First-principles data

r2SCAN+U shifted to the HSE06 gap run on K2MoNaO4 (space group I-4) finished: ordinary-ray index of refraction at a wavelength of 589 nm = 1.88, c-axis refractive index at 589 nm = 1.80